First-principles data

Formula, Symmetry, System, Theory, Remark, Energy of formation [eV]
KBaCoH6, F-43m, "neutral K vacancy, 36-atom cell, from the pure elements", HSE06 hybrid DFT, doubtful: it includes the strain energy of another functional's geometry, 3.43